Simulation summary

revTPSS gives Mo2NbN3 (P-6) (-1.5% [0001] uniaxial strain) a density of states within about 0.2 eV of the Fermi level of 0.802 states/eV per atom.

WC gives AuNiO2 (P-4m2) (+3.6% [110] uniaxial strain) a density of states within about 0.2 eV of the Fermi level of 0.685 states/eV per atom.

DFT-LDA gives Mn2BiAs (P-6m2) a density of states within about 0.2 eV of the Fermi level of 0.572 states/eV per atom, a mean Fermi velocity of 3.918 10⁵ m/s, a spin polarisation near the Fermi level of 4.44 % and a largest spin moment on one atom of 3.328 μB.

DFT (PBEsol) gives BaCoOSe (Cmcm) (+2.4% biaxial strain in (001), no Poisson relaxation) a density of states within about 0.2 eV of the Fermi level of 0.564 states/eV per atom, a spin polarisation near the Fermi level of -69.72 %, a largest spin moment on one atom of 2.287 μB, an energy relative to the unstrained cell of 9.885 meV/atom and a mean in-plane stress, positive in tension of 3.242 GPa.

DFT (PBEsol) predicts that CdMn3S4 (P-3m1) (at 1.5 GPa) (remark: doubtful) has a density of states within about 0.2 eV of the Fermi level of 0.050 states/eV per atom and a spin polarisation near the Fermi level of 1.35 %.

DFT-LDA gives ZrTi5 (P-6m2) (uniaxial strain ∥ [11-20]: +3%, transverse dimensions constant) a density of states within about 0.2 eV of the Fermi level of 1.102 states/eV per atom.

WC predicts that NaCl-type cupric oxide has a density of states within about 0.2 eV of the Fermi level of 0.740 states/eV per atom and a mean Fermi velocity of 4.604 10⁵ m/s.

r2SCAN meta-GGA gives ordered Hf0.25Ti0.75 (P-6m2) (at the lattice parameters of HfZr3) a density of states within about 0.2 eV of the Fermi level of 1.145 states/eV per atom and a mean Fermi velocity of 2.629 10⁵ m/s.

LDA+SOC predicts that TaMoSe4 (P-6m2) ((0001)-plane biaxial strain: -1.5%) has a density of states within about 0.2 eV of the Fermi level of 0.412 states/eV per atom.

DFT (PBE) gives WPdGe (P-62m) a density of states within about 0.2 eV of the Fermi level of 0.700 states/eV per atom.

DFT-LDA gives HfNbO4 (P-4m2) (at 6 gigapascals) a density of states within about 0.2 eV of the Fermi level of 0.653 states/eV per atom.

r2SCAN meta-GGA predicts that C40 niobium disilicide (P6_422) (uniaxial strain ∥ [1-100]: +3%, transverse dimensions constant) has a density of states within about 0.2 eV of the Fermi level of 0.354 states/eV per atom.

DFT (PBEsol) gives Nb4AsP3 (C2) (+1.5% shear strain between [001] and [010]) (remark: doubtful) a density of states within about 0.2 eV of the Fermi level of 0.125 states/eV per atom.

DFT-LDA gives Y2AlSi2 (Immm) (+1.5% [010] uniaxial strain) a density of states within about 0.2 eV of the Fermi level of 0.491 states/eV per atom.

DFT (PBEsol) predicts that Be2Ge (Fm-3m) (+0.75% biaxial strain in the (110) plane) has a density of states within about 0.2 eV of the Fermi level of 0.088 states/eV per atom, an energy relative to the unstrained cell of 0.859 meV/atom and a mean in-plane stress, positive in tension of 1.561 GPa.

PW91 predicts that Mo (molybdenum) (Im-3m) ((001)-plane biaxial strain: -0.75%) has a density of states within about 0.2 eV of the Fermi level of 0.630 states/eV per atom and a mean Fermi velocity of 7.941 10⁵ m/s.

DFT-LDA predicts that InAuB2C2 (P-3m1) has a density of states within about 0.2 eV of the Fermi level of 0.360 states/eV per atom.

r2SCAN meta-GGA predicts that Pt3PdGe4 (Pm) (+1% [010] uniaxial strain) has a density of states within about 0.2 eV of the Fermi level of 0.247 states/eV per atom, an energy relative to the unstrained cell of 0.640 meV/atom and a uniaxial stress, positive in tension of 1.291 GPa.

DFT (PBE) predicts that Sr2MnCoO6 (P4/mmm) (-1.5% biaxial strain in (110), no Poisson relaxation) has a density of states within about 0.2 eV of the Fermi level of 0.569 states/eV per atom, a spin polarisation near the Fermi level of 7.95 %, a largest spin moment on one atom of 2.278 μB, an energy relative to the unstrained cell of 5.930 meV/atom and a mean in-plane stress, positive in tension of -5.867 GPa.

SCAN predicts that BaHfPt2 (Amm2) has a density of states within about 0.2 eV of the Fermi level of 0.705 states/eV per atom and a mean Fermi velocity of 3.295 10⁵ m/s.

r2SCAN meta-GGA predicts that TiTaC2 (R-3m) has a density of states within about 0.2 eV of the Fermi level of 0.281 states/eV per atom and a mean Fermi velocity of 7.141 10⁵ m/s.

r2SCAN meta-GGA gives In4NAs3 (Pmm2) a density of states within about 0.2 eV of the Fermi level of 0.029 states/eV per atom.

DFT (PBEsol) predicts that tetrataenite (NiFe) (+1.5% biaxial strain in (001), no Poisson relaxation) has a density of states within about 0.2 eV of the Fermi level of 0.647 states/eV per atom, a mean Fermi velocity of 4.572 10⁵ m/s, a spin polarisation near the Fermi level of -43.89 %, a largest spin moment on one atom of 2.619 μB, an energy relative to the unstrained cell of 5.836 meV/atom and a mean in-plane stress, positive in tension of 6.530 GPa. Experimentally, unstrained Fe0.5Ni0.5 (alloy, Fm-3m) has an ordered moment of 2.54 μB (single crystal, for Fe, 300 K, disordered, neutron scattering).

DFT (PBEsol) gives ordered Si2.5Ge1.5C (I-4m2) a density of states within about 0.2 eV of the Fermi level of 0.136 states/eV per atom.

DFT (PBE) predicts that TiTaCo6 (P4/mmm) (+2.4% [100] uniaxial strain) has a density of states within about 0.2 eV of the Fermi level of 1.033 states/eV per atom.

DFT (PBEsol) predicts that CoPt3GeSi3 (Pm) (+1% biaxial strain in the (010) plane) has a density of states within about 0.2 eV of the Fermi level of 0.301 states/eV per atom.

optB88-vdW gives MnAu2 (I4/mmm) a density of states within about 0.2 eV of the Fermi level of 0.327 states/eV per atom, a spin polarisation near the Fermi level of -6.73 % and a largest spin moment on one atom of 4.017 μB. Experiment gives it an ordered moment of 3.04 μB (tetragonal, for Mn, 290 K).

DFT-LDA predicts that Sr2Hg4TlIn (R-3m) has a density of states within about 0.2 eV of the Fermi level of 0.487 states/eV per atom.

PW91 gives WN (F-43m) a density of states within about 0.2 eV of the Fermi level of 0.949 states/eV per atom, a mean Fermi velocity of 4.684 10⁵ m/s and an energy relative to the wurtzite structure of 276.7 meV/atom.

DFT (PBEsol) predicts that 2H Cu3Al martensite (+1% biaxial strain in (010), no Poisson relaxation) has a density of states within about 0.2 eV of the Fermi level of 0.332 states/eV per atom.

WC gives AgBiSe2 (P4/mmm) a density of states within about 0.2 eV of the Fermi level of 0.261 states/eV per atom.

optB88-vdW predicts that CoCuInSb (Pmn21) (+1.2% biaxial strain in the (001) plane) has a density of states within about 0.2 eV of the Fermi level of 0.665 states/eV per atom.